Q: What does TASK give for MoSe3 in Imma, #74?
A: The density of states within about 0.2 eV of the Fermi level is 0.599 states/eV per atom.

Q: What does TM give for Ba2AuCu in R3m, #160 ([1-100] axis strained uniaxially by +1.2%)?
A: The density of states within about 0.2 eV of the Fermi level is 0.705 states/eV per atom and the mean Fermi velocity is 3.373 10⁵ m/s.

Q: What does GGA-PBEsol give for Sc4Au3In in R-3m (+2% biaxial strain in the (10-10) plane, other dimensions held)?
A: The density of states within about 0.2 eV of the Fermi level is 0.837 states/eV per atom, the energy relative to the unstrained cell is 10.88 meV/atom and the mean in-plane stress, positive in tension is 4.180 GPa.

Task: estimate the PBEsol+SOC result for Nb3Rh in Fm-3m, #225.
Answer: density of states within about 0.2 eV of the Fermi level 0.674 states/eV per atom

Task: estimate the optB88-vdW result for ScPt5P in P4/mmm, #123.
Answer: density of states within about 0.2 eV of the Fermi level 0.245 states/eV per atom

Task: estimate the DFT-LDA result for MgRh2PtB in P4/mmm.
Answer: density of states within about 0.2 eV of the Fermi level 0.727 states/eV per atom

Q: What does AM05 give for Mn2CdSi in P4/mmm, #123?
A: The density of states within about 0.2 eV of the Fermi level is 0.614 states/eV per atom, the mean Fermi velocity is 3.482 10⁵ m/s, the spin polarisation near the Fermi level is -44.06 % and the largest spin moment on one atom is 2.197 μB.

Task: estimate the TM result for MgY3O in Pm-3m, #221 (in the MgSc3O lattice).
Answer: density of states within about 0.2 eV of the Fermi level 0.561 states/eV per atom

Task: estimate the GGA-PBEsol result for La2Pt2Al in Immm, #71 (in the La2Ni2Al lattice).
Answer: density of states within about 0.2 eV of the Fermi level 0.638 states/eV per atom

Q: What does HISS give for Ti2PtAu in Cmmm, #65?
A: The density of states within about 0.2 eV of the Fermi level is 0.697 states/eV per atom and the mean Fermi velocity is 4.784 10⁵ m/s.

Q: What does MN15-L give for Tl3H2F in Immm, #71 (external pressure of 1.5 GPa)?
A: The density of states within about 0.2 eV of the Fermi level is 0.312 states/eV per atom.

Task: estimate the HSE result for Y4AsP2Se in P2/m, #10 (+1.5% biaxial strain in (001), no Poisson relaxation).
Answer: density of states within about 0.2 eV of the Fermi level 0.204 states/eV per atom, energy relative to the unstrained cell 6.569 meV/atom and mean in-plane stress, positive in tension 2.921 GPa

Q: What does GGA-PBEsol give for rock-salt InSe?
A: The density of states within about 0.2 eV of the Fermi level is 0.482 states/eV per atom and the mean Fermi velocity is 8.800 10⁵ m/s.

Task: estimate the GGA-PBEsol result for Ti2TaNbC4 in P4mm, #99.
Answer: density of states within about 0.2 eV of the Fermi level 0.267 states/eV per atom, shear modulus (Hill average) 217.8 GPa, Young's modulus (Hill average) 525.8 GPa, elastic constant C11 586.8 GPa, elastic constant C12 201.4 GPa and elastic constant C13 117.9 GPa

Q: What does HSE give for MnCu8 in I4/mmm (remark: not the ground state)?
A: The density of states within about 0.2 eV of the Fermi level is 0.258 states/eV per atom, the spin polarisation near the Fermi level is -6.38 % and the largest spin moment on one atom is 4.390 μB.

Task: estimate the SOGGA11 result for W2RuAl in Cmmm, #65.
Answer: density of states within about 0.2 eV of the Fermi level 0.814 states/eV per atom

Q: What does MS-B86bl give for Cd3Sn in P4/mmm, #123 (in the In3Sn lattice) (remark: doubtful)?
A: The density of states within about 0.2 eV of the Fermi level is 0.458 states/eV per atom and the mean Fermi velocity is 11.84 10⁵ m/s.

Task: estimate the r²SCAN result for Hf2ZrSe2Te4 in P3m1, #156 ([11-20] axis strained uniaxially by +0.8%).
Answer: density of states within about 0.2 eV of the Fermi level 0.145 states/eV per atom

Task: estimate the r2SCAN+D3(BJ) result for Li2Ga2S3Se in R3m.
Answer: density of states within about 0.2 eV of the Fermi level 0.503 states/eV per atom

Q: What does GGA-PBEsol give for Al5As2Sb3 in R-3m, #166 ((11-20) in-plane biaxial strain of -2%)?
A: The density of states within about 0.2 eV of the Fermi level is 0.411 states/eV per atom and the mean in-plane stress, positive in tension is -2.317 GPa.

Q: What does r2SCAN+SOC give for W2GeC in P6_3/mmc, #194?
A: The density of states within about 0.2 eV of the Fermi level is 0.458 states/eV per atom.

Task: estimate the DFT-LDA result for Ta2WMoC4 in P3m1, #156.
Answer: density of states within about 0.2 eV of the Fermi level 0.635 states/eV per atom

Q: What does LDA (VWN) give for RuNiAgAl2 in I4mm, #107 (+2.25% biaxial strain in (001), no Poisson relaxation)?
A: The density of states within about 0.2 eV of the Fermi level is 0.411 states/eV per atom.

Q: What does HSE give for V5Al in Cmmm, #65 (external pressure of 15 GPa)?
A: The density of states within about 0.2 eV of the Fermi level is 0.560 states/eV per atom.

Task: estimate the BEEF-vdW result for CaLa2Ga3 in P4/mmm, #123 ([001] axis strained uniaxially by +2.4%).
Answer: density of states within about 0.2 eV of the Fermi level 0.831 states/eV per atom and uniaxial stress, positive in tension 0.630 GPa

Q: What does DFT-LDA give for Ca2AuGa3 in Cm, #8 ([001] axis strained uniaxially by -2.4%)?
A: The density of states within about 0.2 eV of the Fermi level is 0.380 states/eV per atom.

Q: What does AM05 give for Ti2RhC in P6_3/mmc, #194?
A: The density of states within about 0.2 eV of the Fermi level is 0.524 states/eV per atom.

Q: What does HSE give for Y4Si2N in I4/mmm, #139?
A: The density of states within about 0.2 eV of the Fermi level is 0.636 states/eV per atom.

Q: What does PBEsol+SOC give for Pd3Al in Pm-3m, #221?
A: The density of states within about 0.2 eV of the Fermi level is 0.800 states/eV per atom and the mean Fermi velocity is 3.444 10⁵ m/s.

Task: estimate the HSE result for MgPtGa3 in I4mm, #107.
Answer: density of states within about 0.2 eV of the Fermi level 0.254 states/eV per atom

Q: What does vdW-DF-cx give for La2Ir2Ag in Immm, #71 (in the La2Ir2Cu lattice)?
A: The density of states within about 0.2 eV of the Fermi level is 0.665 states/eV per atom.

Q: What does r2SCAN+D3(BJ)-ATM give for Zn2PS4 in I-42m, #121?
A: The density of states within about 0.2 eV of the Fermi level is 0.447 states/eV per atom.